Relaxed structures from a DFT study of B substituting for Si at the coincidence interface of tetragonal MoSi2(110) with O-terminated α-quartz SiO2(0001)

They can include metastable forms and reference structures, such as a clean host or a free molecule. Learned potentials proposed many of the starting structures, and made any amorphous part.

A periodic cell (BMo47O84Si128), relaxed in r2SCAN with the first 48 atoms held:
260
Lattice="13.5521 0 0 6.7438 11.755 0 -0.2335 0.089 22.9267" pbc="T T T"
Si 16.516 5.208 0.252
Si 14.206 8.975 0.281
Si 16.353 10.419 0.336
Si 7.395 2.476 0.444
Si 11.933 5.32 0.374
Si 7.378 5.059 0.493
Si 9.69 6.48 0.521
Si 7.354 10.395 0.459
Si 11.919 10.469 0.474
Mo 9.691 11.632 0.635
Si 2.939 2.711 0.666
Mo 9.672 3.852 0.741
Mo 14.16 3.919 0.703
Mo 7.372 7.801 0.739
Mo 16.52 7.82 0.676
Mo 18.681 11.581 0.721
Si 5.207 1.284 0.845
Mo 5.17 3.839 0.82
Si 14.221 6.475 0.783
Mo 11.906 7.844 0.814
Mo 14.148 11.671 0.774
Si 9.551 1.259 0.918
Si 5.196 6.381 0.853
Si 9.777 9.135 0.862
Si 18.684 9.075 0.961
Si 13.561 1.619 1.105
Si 11.735 5.017 20.385
Si 16.52 6.663 20.63
Si 7.005 3.799 20.745
Si 12.997 10.16 20.708
Si 10.858 0.272 20.845
Si 2.146 1.629 20.866
O 11.549 3.495 20.899
Si 7.978 8.313 20.953
O 2.802 5.294 21.49
O 13.618 8.91 21.526
O 2.365 0.235 21.636
O 16.378 7.924 21.607
O 7.434 2.557 21.688
O 6.739 5.064 21.739
O 11.591 6.006 21.662
O 17.234 10.795 21.851
O 12.468 11.173 21.883
O 11.331 1.356 22
O 8.478 7.139 22.009
O 7.2 9.367 21.969
O 1.94 2.75 22.056
Si 11.523 3.014 22.494
Mo 1.8 1.886 2.889
Si 8.575 3.206 2.909
Si 13.051 3.308 2.927
Si 6.3 4.482 2.935
Si 10.806 4.505 2.857
Si 15.313 4.531 2.9
Mo 8.555 5.83 2.94
Si 10.82 7.133 2.941
Si 15.358 7.149 2.923
Si 8.514 8.414 2.94
Si 13.062 8.456 2.916
Si 8.552 11.04 2.897
Si 13.07 11.022 2.905
Si 17.554 11.035 2.893
Si 4.03 0.565 2.951
Si 8.534 0.553 3.007
Mo 6.289 1.892 3.011
Mo 10.837 1.872 2.985
Si 4.049 3.231 2.97
Mo 4.039 5.833 3.013
Mo 13.074 5.844 2.96
Si 6.312 7.119 2.98
Si 17.538 8.421 3.025
Mo 6.297 9.73 3.019
Mo 10.786 9.746 3.022
Mo 15.328 9.73 3.007
Si 13.079 0.479 3.078
Si 5.185 1.25 5.204
Si 9.717 1.26 5.204
Si 2.898 2.551 5.201
Si 7.433 2.554 5.222
Si 11.942 2.558 5.21
Mo 5.166 3.856 5.235
Mo 9.692 3.864 5.203
Mo 14.204 3.852 5.188
Si 2.905 5.167 5.24
Si 7.441 5.166 5.197
Si 11.944 5.171 5.207
Si 5.15 6.46 5.217
Si 9.661 6.455 5.178
Si 14.182 6.468 5.182
Mo 7.418 7.774 5.245
Mo 11.934 7.774 5.219
Si 5.167 9.086 5.25
Si 9.678 9.089 5.211
Si 14.204 9.095 5.197
Si 11.928 10.386 5.229
Si 16.435 10.379 5.214
Mo 9.653 11.71 5.218
Mo 14.18 11.698 5.231
Mo 18.706 11.689 5.247
Si 0.676 1.263 5.255
Mo 16.451 7.772 5.252
Si 7.41 10.372 5.25
Mo 10.804 1.93 7.449
Si 10.809 7.118 7.439
Si 4.008 0.599 7.45
Si 8.572 0.611 7.454
Si 13.055 0.619 7.492
Mo 1.762 1.898 7.459
Mo 6.311 1.901 7.474
Si 4.04 3.205 7.537
Si 8.573 3.213 7.509
Si 13.062 3.197 7.508
Si 6.291 4.502 7.487
Si 10.81 4.486 7.516
Si 15.327 4.478 7.518
Mo 4.032 5.814 7.478
Mo 8.55 5.799 7.481
Mo 13.079 5.805 7.478
Si 6.284 7.109 7.519
Si 15.327 7.127 7.463
Si 8.551 8.411 7.495
Si 13.066 8.433 7.474
Si 17.591 8.443 7.539
Mo 6.271 9.705 7.533
Mo 10.79 9.734 7.472
Mo 15.318 9.75 7.483
Si 8.523 11.044 7.52
Si 13.047 11.052 7.497
Si 17.58 11.064 7.522
Si 5.107 1.261 9.602
Si 9.77 1.296 9.716
Si 14.183 1.325 9.693
Mo 5.153 3.843 9.674
Si 7.455 5.101 9.736
Si 11.995 5.091 9.712
Si 2.937 5.177 9.707
Si 9.73 6.443 9.67
Si 14.19 6.481 9.71
Mo 7.453 7.737 9.741
Mo 11.96 7.748 9.65
Mo 16.444 7.808 9.707
Si 9.728 9.067 9.744
Mo 9.601 11.7 9.706
Mo 14.145 11.717 9.673
Mo 18.705 11.755 9.677
Si 7.372 2.541 9.759
Mo 9.723 3.865 9.774
Mo 14.229 3.856 9.775
Si 5.111 6.421 9.798
Si 14.198 9.132 9.752
Si 7.385 10.374 9.82
Si 11.857 10.385 9.771
Si 16.41 10.477 9.757
Mo 5.176 9.115 10.006
Si 2.978 2.551 10.371
Mo 11.93 2.496 10.804
B 14.585 4.456 11.699
O 3.849 3.016 11.847
Si 6.833 0.458 11.913
O 10.048 3.667 11.926
Si 7.671 6.725 11.925
Si 16.71 8.703 11.922
Si 8.884 11.43 11.948
Si 12.206 7.669 11.974
O 18.267 8.782 12.548
O 5.492 1.076 12.607
O 12.427 2.068 12.641
O 0.799 0.175 12.709
O 8.78 5.856 12.73
O 14.902 4.968 12.854
O 6.376 6.693 12.943
O 13.479 7.193 12.885
O 9.492 10.322 12.947
O 15.816 9.577 12.951
Si 4.568 2.308 13.139
O 11.152 8.185 13.085
O 7.809 0.195 13.182
Si 9.43 4.424 13.209
Si 13.334 1.108 13.571
Si 5.576 7.916 13.642
Si 14.237 6.131 13.829
O 5.557 3.318 13.945
Si 10.39 9.368 13.866
O 8.227 3.607 13.995
Si 15.285 10.734 13.951
O 3.399 1.706 14.102
O 10.605 4.805 14.273
O 6.689 8.879 14.319
O 12.371 0.152 14.464
O 11.514 10.307 14.541
O 14.32 1.94 14.568
O 15.428 6.865 14.617
O 4.509 7.299 14.677
O 16.517 11.369 14.736
O 13.191 5.367 14.76
Si 6.875 3.495 14.904
O 9.367 8.624 14.855
O 14.181 10.057 14.91
Si 2.239 1.85 15.244
Si 11.718 5.108 15.395
Si 7.862 8.702 15.436
Si 17.888 11.729 15.495
Si 16.736 7.059 15.569
Si 12.73 10.213 15.606
O 6.68 4.84 15.794
O 6.946 2.221 15.92
O 2.477 3.236 16.023
O 2.331 0.568 16.247
O 11.336 6.449 16.221
O 7.593 7.308 16.165
O 10.892 1.351 16.293
O 11.877 3.832 16.365
O 3.385 5.705 16.408
O 7.813 9.969 16.414
O 16.547 8.359 16.517
O 12.493 8.878 16.455
O 18.182 10.495 16.505
O 12.68 11.564 16.472
Si 7.235 5.914 16.872
Si 6.55 1.168 17.094
Si 2.713 4.407 17.104
Si 11.301 2.596 17.229
Si 11.931 7.576 17.22
Si 8.5 11.168 17.24
Si 17.344 9.454 17.43
O 8.6 5.336 17.517
O 14.835 4.845 17.72
O 7.912 0.758 17.887
O 9.977 3.111 18.003
O 6.097 6.257 17.972
O 13.223 6.984 17.985
O 5.395 1.776 18.058
O 7.295 11.758 18.128
O 12.456 2.098 18.244
O 3.746 3.87 18.211
O 10.712 8.085 18.161
O 9.707 10.573 18.158
O 4.882 8.665 18.336
O 16.232 10.313 18.255
Si 9.343 4.455 18.645
Si 14.174 5.921 18.742
Si 15.335 11.487 18.944
Si 4.544 2.747 19.049
Si 5.561 7.358 19.041
Si 13.246 0.968 19.084
Si 10.338 9.377 19.069
O 10.562 5.313 19.294
O 15.383 6.702 19.464
O 8.22 4.07 19.728
O 13.215 5.124 19.758
O 11.711 9.832 19.781
O 14.137 10.832 19.793
O 9.581 0.596 19.916
O 3.436 1.936 19.918
O 4.44 6.653 19.941
O 6.865 7.804 19.909
O 18.907 11.816 19.905
O 5.615 3.488 19.992
O 0.752 1.695 20.055
O 9.231 8.939 20.174

A periodic cell (BMo47O84Si128), relaxed in r2SCAN with the first 48 atoms held:
260
Lattice="13.5521 0 0 6.7438 11.755 0 -0.2335 0.089 22.9267" pbc="T T T"
Si 16.516 5.208 0.252
Si 14.206 8.975 0.281
Si 16.353 10.419 0.336
Si 7.395 2.476 0.444
Si 11.933 5.32 0.374
Si 7.378 5.059 0.493
Si 9.69 6.48 0.521
Si 7.354 10.395 0.459
Si 11.919 10.469 0.474
Mo 9.691 11.632 0.635
Si 2.939 2.711 0.666
Mo 9.672 3.852 0.741
Mo 14.16 3.919 0.703
Mo 7.372 7.801 0.739
Mo 16.52 7.82 0.676
Mo 18.681 11.581 0.721
Si 5.207 1.284 0.845
Mo 5.17 3.839 0.82
Si 14.221 6.475 0.783
Mo 11.906 7.844 0.814
Mo 14.148 11.671 0.774
Si 9.551 1.259 0.918
Si 5.196 6.381 0.853
Si 9.777 9.135 0.862
Si 18.684 9.075 0.961
Si 13.561 1.619 1.105
Si 11.735 5.017 20.385
Si 16.52 6.663 20.63
Si 7.005 3.799 20.745
Si 12.997 10.16 20.708
Si 10.858 0.272 20.845
Si 2.146 1.629 20.866
O 11.549 3.495 20.899
Si 7.978 8.313 20.953
O 2.802 5.294 21.49
O 13.618 8.91 21.526
O 2.365 0.235 21.636
O 16.378 7.924 21.607
O 7.434 2.557 21.688
O 6.739 5.064 21.739
O 11.591 6.006 21.662
O 17.234 10.795 21.851
O 12.468 11.173 21.883
O 11.331 1.356 22
O 8.478 7.139 22.009
O 7.2 9.367 21.969
O 1.94 2.75 22.056
Si 11.523 3.014 22.494
Si 4.032 0.559 2.945
Mo 1.802 1.881 2.882
Si 8.575 3.2 2.912
Si 13.048 3.304 2.927
Si 6.305 4.476 2.928
Si 10.806 4.499 2.857
Si 15.311 4.526 2.896
Mo 8.556 5.823 2.936
Si 10.822 7.128 2.941
Si 15.354 7.144 2.922
Si 8.516 8.409 2.935
Si 13.062 8.451 2.92
Si 8.552 11.033 2.891
Si 13.073 11.017 2.908
Si 17.549 11.03 2.894
Si 8.535 0.548 3.012
Mo 6.292 1.885 3.014
Mo 10.833 1.867 2.989
Si 4.05 3.225 2.964
Mo 4.034 5.831 3.011
Mo 13.075 5.839 2.961
Si 6.311 7.114 2.976
Si 17.536 8.419 3.023
Mo 6.296 9.725 3.016
Mo 10.789 9.742 3.021
Mo 15.328 9.722 3.019
Si 13.073 0.469 3.066
Si 5.191 1.237 5.194
Si 9.715 1.25 5.216
Si 0.671 1.251 5.213
Si 2.895 2.54 5.189
Si 7.437 2.542 5.231
Si 11.942 2.551 5.217
Mo 5.17 3.848 5.222
Mo 14.203 3.841 5.187
Mo 9.692 3.85 5.21
Si 2.9 5.16 5.219
Si 7.442 5.157 5.191
Si 11.943 5.161 5.208
Si 9.663 6.445 5.176
Si 5.151 6.458 5.206
Si 14.183 6.464 5.19
Mo 7.422 7.758 5.227
Mo 11.934 7.761 5.222
Si 5.161 9.076 5.238
Si 9.678 9.078 5.203
Si 14.201 9.088 5.208
Si 11.93 10.375 5.239
Si 16.433 10.371 5.228
Mo 9.651 11.705 5.206
Mo 18.7 11.689 5.24
Mo 16.447 7.771 5.267
Si 7.41 10.359 5.251
Mo 14.184 11.683 5.252
Si 4.036 0.566 7.426
Mo 4.038 5.801 7.445
Si 10.796 7.097 7.439
Si 8.575 0.593 7.492
Si 13.063 0.586 7.481
Mo 1.775 1.899 7.456
Mo 6.313 1.881 7.479
Mo 10.816 1.917 7.466
Si 4.053 3.205 7.461
Si 8.58 3.198 7.513
Si 13.065 3.189 7.525
Si 6.295 4.495 7.481
Si 10.815 4.477 7.53
Si 15.325 4.495 7.504
Mo 8.548 5.788 7.477
Mo 13.082 5.792 7.474
Si 6.29 7.117 7.482
Si 15.346 7.139 7.49
Si 8.534 8.404 7.488
Si 13.053 8.416 7.481
Mo 6.289 9.71 7.453
Mo 10.791 9.718 7.464
Mo 15.303 9.751 7.54
Si 8.515 11.017 7.477
Si 13.054 11.031 7.545
Si 17.602 11.042 7.506
Si 17.606 8.44 7.582
Si 5.114 1.238 9.644
Mo 5.153 3.843 9.611
Mo 9.578 11.654 9.639
Si 9.825 1.268 9.741
Si 14.154 1.273 9.68
Si 2.929 2.447 9.652
Si 7.454 5.097 9.726
Si 12.035 5.059 9.745
Si 2.958 5.234 9.704
Si 9.699 6.422 9.688
Si 14.184 6.439 9.704
Si 5.12 6.475 9.699
Mo 7.411 7.722 9.727
Mo 11.93 7.723 9.65
Mo 16.471 7.82 9.678
Si 9.701 9.021 9.726
Si 7.336 10.316 9.736
Si 16.559 10.412 9.729
Mo 18.735 11.702 9.666
Si 7.376 2.553 9.764
Mo 9.727 3.845 9.782
Mo 14.308 3.826 9.785
Si 14.112 9.022 9.835
Si 11.811 10.353 9.783
Mo 14.144 11.707 9.78
Mo 5.182 9.07 10.547
Mo 11.941 2.491 10.796
B 15.243 9.937 11.228
Si 6.717 0.712 11.928
O 10.038 3.664 11.935
Si 15.557 3.973 11.884
Si 7.635 6.734 11.93
Si 8.911 11.38 11.904
Si 12.299 7.619 11.972
O 3.473 3.311 12.337
O 4.992 8.878 12.417
O 5.321 1.384 12.46
O 12.49 2.034 12.608
O 15.407 9.936 12.587
O 0.847 0.106 12.723
O 8.796 5.883 12.689
O 13.594 7.018 12.748
O 9.566 10.237 12.839
O 6.39 6.67 13.004
O 15.283 4.984 13.123
Si 9.424 4.45 13.205
O 11.372 8.219 13.155
O 7.581 0.502 13.295
Si 4.453 2.454 13.329
Si 13.373 1.064 13.555
Si 5.593 7.959 13.614
Si 14.329 6.081 13.844
Si 10.455 9.357 13.841
Si 15.137 10.943 13.828
O 8.206 3.655 13.991
O 5.526 3.397 14.078
O 3.469 1.63 14.314
O 10.591 4.828 14.275
O 12.375 0.147 14.442
O 6.71 8.849 14.384
O 14.361 1.906 14.545
O 16.508 11.393 14.524
O 4.403 7.434 14.566
O 11.468 10.38 14.57
O 13.201 5.303 14.678
O 15.298 7.005 14.742
O 9.406 8.576 14.776
O 14.159 10.182 14.863
Si 6.895 3.555 14.957
Si 2.223 1.863 15.341
Si 11.748 5.101 15.364
Si 7.932 8.698 15.433
Si 17.826 11.745 15.395
Si 16.701 7.13 15.545
Si 12.72 10.276 15.598
O 6.716 4.914 15.815
O 6.985 2.283 15.972
O 2.424 3.3 16.021
O 10.823 1.372 16.198
O 11.415 6.456 16.194
O 11.881 3.821 16.34
O 3.413 5.739 16.329
O 7.705 7.351 16.254
O 2.282 0.665 16.421
O 12.521 8.916 16.422
O 7.931 10.004 16.356
O 18.091 10.529 16.434
O 12.675 11.614 16.485
O 16.55 8.364 16.578
Si 7.276 5.958 16.91
Si 6.551 1.212 17.116
Si 2.721 4.479 17.077
Si 11.296 2.57 17.177
Si 11.959 7.61 17.189
Si 8.51 11.162 17.3
Si 17.338 9.493 17.432
O 8.615 5.324 17.546
O 14.846 4.933 17.691
O 7.904 0.787 17.915
O 10.007 3.095 18.006
O 6.105 6.305 17.971
O 13.225 7.053 18.015
O 5.382 1.819 18.061
O 10.715 8.104 18.111
O 12.462 2.011 18.158
O 3.739 3.918 18.195
O 9.727 10.586 18.205
O 7.261 11.625 18.197
O 4.912 8.736 18.333
O 16.241 10.348 18.278
Si 9.358 4.43 18.656
Si 14.166 5.963 18.742
Si 4.528 2.792 19.044
Si 5.555 7.406 19.033
Si 15.331 11.511 18.962
Si 13.244 0.931 19.074
Si 10.35 9.359 19.07
O 10.557 5.31 19.306
O 15.367 6.722 19.49
O 8.23 4.038 19.733
O 13.205 5.129 19.733
O 11.721 9.802 19.787
O 14.133 10.844 19.8
O 9.573 0.618 19.939
O 3.427 1.972 19.916
O 4.426 6.686 19.914
O 6.855 7.822 19.918
O 18.898 11.811 19.913
O 0.758 1.681 20.026
O 5.607 3.518 19.993
O 9.244 8.906 20.17

A periodic cell (BMo47O84Si128), relaxed in r2SCAN with the first 48 atoms held:
260
Lattice="13.5521 0 0 6.7438 11.755 0 -0.2335 0.089 22.9267" pbc="T T T"
Si 16.516 5.208 0.252
Si 14.206 8.975 0.281
Si 16.353 10.419 0.336
Si 7.395 2.476 0.444
Si 11.933 5.32 0.374
Si 7.378 5.059 0.493
Si 9.69 6.48 0.521
Si 7.354 10.395 0.459
Si 11.919 10.469 0.474
Mo 9.691 11.632 0.635
Si 2.939 2.711 0.666
Mo 9.672 3.852 0.741
Mo 14.16 3.919 0.703
Mo 7.372 7.801 0.739
Mo 16.52 7.82 0.676
Mo 18.681 11.581 0.721
Si 5.207 1.284 0.845
Mo 5.17 3.839 0.82
Si 14.221 6.475 0.783
Mo 11.906 7.844 0.814
Mo 14.148 11.671 0.774
Si 9.551 1.259 0.918
Si 5.196 6.381 0.853
Si 9.777 9.135 0.862
Si 18.684 9.075 0.961
Si 13.561 1.619 1.105
Si 11.735 5.017 20.385
Si 16.52 6.663 20.63
Si 7.005 3.799 20.745
Si 12.997 10.16 20.708
Si 10.858 0.272 20.845
Si 2.146 1.629 20.866
O 11.549 3.495 20.899
Si 7.978 8.313 20.953
O 2.802 5.294 21.49
O 13.618 8.91 21.526
O 2.365 0.235 21.636
O 16.378 7.924 21.607
O 7.434 2.557 21.688
O 6.739 5.064 21.739
O 11.591 6.006 21.662
O 17.234 10.795 21.851
O 12.468 11.173 21.883
O 11.331 1.356 22
O 8.478 7.139 22.009
O 7.2 9.367 21.969
O 1.94 2.75 22.056
Si 11.523 3.014 22.494
Si 4.029 0.559 2.947
Mo 1.8 1.88 2.887
Si 8.574 3.201 2.911
Si 13.049 3.304 2.928
Si 6.302 4.479 2.93
Si 10.805 4.499 2.857
Si 15.311 4.525 2.899
Mo 8.554 5.825 2.937
Si 10.819 7.128 2.94
Si 15.356 7.145 2.923
Si 8.513 8.409 2.938
Si 13.06 8.451 2.916
Si 8.55 11.034 2.896
Si 13.07 11.018 2.904
Si 17.55 11.03 2.89
Si 8.533 0.549 3.008
Mo 6.288 1.888 3.013
Mo 10.835 1.868 2.986
Si 4.048 3.226 2.967
Mo 4.036 5.828 3.011
Mo 13.073 5.838 2.959
Si 6.31 7.114 2.978
Si 17.537 8.419 3.023
Mo 6.295 9.724 3.019
Mo 10.785 9.743 3.021
Mo 15.326 9.726 3.007
Si 13.073 0.47 3.07
Si 0.671 1.248 5.222
Si 5.184 1.239 5.196
Si 9.716 1.25 5.206
Si 2.893 2.539 5.197
Si 7.433 2.545 5.226
Si 11.941 2.551 5.217
Mo 14.203 3.838 5.193
Mo 5.165 3.852 5.229
Mo 9.69 3.852 5.206
Si 2.899 5.164 5.231
Si 7.44 5.159 5.194
Si 11.941 5.161 5.208
Si 9.661 6.445 5.178
Si 5.146 6.457 5.214
Si 14.179 6.46 5.183
Mo 7.418 7.761 5.237
Mo 11.933 7.762 5.216
Si 5.165 9.079 5.25
Si 9.675 9.077 5.208
Si 14.201 9.087 5.196
Si 11.926 10.377 5.231
Si 16.431 10.37 5.214
Mo 9.646 11.702 5.216
Mo 14.179 11.691 5.235
Mo 18.703 11.684 5.243
Mo 16.448 7.765 5.25
Si 7.409 10.36 5.261
Si 4.021 0.562 7.448
Si 10.803 7.099 7.441
Si 8.566 0.6 7.468
Si 13.057 0.595 7.479
Mo 1.772 1.893 7.463
Mo 6.299 1.885 7.469
Mo 10.812 1.917 7.461
Si 4.044 3.2 7.475
Si 8.576 3.203 7.506
Si 13.063 3.186 7.535
Si 6.288 4.492 7.484
Si 10.813 4.474 7.53
Si 15.319 4.485 7.523
Mo 4.017 5.814 7.473
Mo 8.55 5.782 7.478
Mo 13.078 5.791 7.474
Si 6.285 7.11 7.5
Si 15.322 7.129 7.453
Si 8.543 8.397 7.498
Si 13.058 8.42 7.474
Mo 6.276 9.699 7.506
Mo 10.792 9.71 7.458
Mo 15.31 9.742 7.484
Si 8.522 11.013 7.526
Si 13.046 11.04 7.508
Si 17.58 11.04 7.506
Si 17.607 8.451 7.558
Si 5.103 1.245 9.647
Mo 5.14 3.848 9.62
Mo 11.956 7.722 9.641
Si 0.607 1.226 9.693
Si 9.792 1.274 9.726
Si 2.905 2.406 9.705
Si 7.369 2.556 9.732
Si 7.454 5.098 9.73
Si 12.036 5.064 9.748
Si 2.953 5.226 9.747
Si 9.72 6.434 9.682
Si 14.176 6.448 9.709
Si 5.125 6.458 9.743
Mo 7.441 7.706 9.731
Mo 16.427 7.831 9.711
Si 9.715 9.04 9.743
Si 16.404 10.475 9.748
Mo 9.568 11.632 9.697
Mo 14.119 11.735 9.695
Mo 18.698 11.675 9.651
Mo 9.727 3.845 9.795
Mo 14.292 3.799 9.795
Si 14.176 9.142 9.764
Si 7.386 10.325 9.84
Si 11.83 10.349 9.768
Mo 5.132 9.119 10.2
Mo 11.985 2.478 10.778
Si 6.744 0.587 11.914
O 10.013 3.699 11.934
Si 15.568 3.965 11.895
Si 7.621 6.751 11.938
Si 16.621 8.748 11.93
B 8.812 11.377 11.947
Si 12.234 7.695 11.978
O 3.458 3.266 12.385
O 5.405 1.351 12.492
O 18.223 8.825 12.523
O 12.514 1.94 12.557
O 7.642 11.776 12.59
O 8.737 5.887 12.745
O 9.702 10.657 12.712
O 13.472 7.094 12.85
O 15.745 9.686 12.915
O 6.329 6.733 12.964
O 11.259 8.425 13.039
O 15.266 5.05 13.074
O 7.668 0.3 13.22
Si 9.414 4.462 13.22
Si 4.503 2.426 13.334
Si 13.456 0.971 13.463
Si 5.497 7.942 13.648
Si 10.405 9.627 13.715
Si 14.296 6.107 13.839
Si 15.242 10.85 13.929
O 5.567 3.424 14.029
O 8.237 3.635 14.027
O 10.602 4.838 14.268
O 12.453 0.108 14.421
O 3.588 1.636 14.399
O 0.908 1.851 14.408
O 6.568 8.906 14.378
O 4.376 7.329 14.618
O 9.261 8.878 14.566
O 11.499 10.469 14.554
O 16.54 11.486 14.611
O 13.214 5.276 14.684
O 15.271 7.025 14.748
O 14.189 10.164 14.938
Si 6.902 3.542 14.957
Si 2.256 1.793 15.312
Si 11.753 5.112 15.361
Si 7.862 8.741 15.353
Si 17.918 11.755 15.411
Si 16.656 7.085 15.592
Si 12.716 10.288 15.606
O 6.713 4.879 15.845
O 6.961 2.249 15.945
O 7.793 7.281 16.005
O 2.351 3.192 16.096
O 10.954 1.378 16.222
O 11.408 6.476 16.169
O 2.25 0.522 16.309
O 3.331 5.672 16.33
O 11.892 3.857 16.365
O 12.475 8.923 16.405
O 18.13 10.507 16.428
O 7.818 9.886 16.471
O 12.679 11.595 16.536
O 16.57 8.338 16.61
Si 7.299 6.001 16.844
Si 6.542 1.213 17.124
Si 2.663 4.412 17.099
Si 11.315 2.607 17.201
Si 11.951 7.614 17.182
Si 8.46 11.111 17.292
Si 17.34 9.508 17.437
O 8.61 5.396 17.563
O 14.803 4.894 17.715
O 7.896 0.826 17.936
O 6.124 6.457 17.863
O 9.978 3.122 17.963
O 13.227 7.052 17.994
O 5.371 1.832 18.057
O 10.715 8.096 18.121
O 12.451 2.087 18.233
O 3.715 3.912 18.213
O 16.225 10.383 18.234
O 9.691 10.569 18.203
O 7.242 11.687 18.163
O 4.89 8.796 18.393
Si 9.344 4.453 18.643
Si 14.158 5.966 18.744
Si 5.55 7.442 19.024
Si 15.323 11.528 18.959
Si 13.235 0.961 19.085
Si 4.522 2.793 19.052
Si 10.345 9.358 19.071
O 10.559 5.305 19.302
O 15.367 6.72 19.484
O 8.219 4.044 19.718
O 13.204 5.147 19.748
O 11.716 9.812 19.783
O 14.135 10.841 19.796
O 9.573 0.619 19.94
O 3.43 1.961 19.922
O 4.423 6.68 19.882
O 6.851 7.815 19.926
O 18.897 11.816 19.909
O 0.757 1.686 20.041
O 5.602 3.522 19.997
O 9.246 8.903 20.176
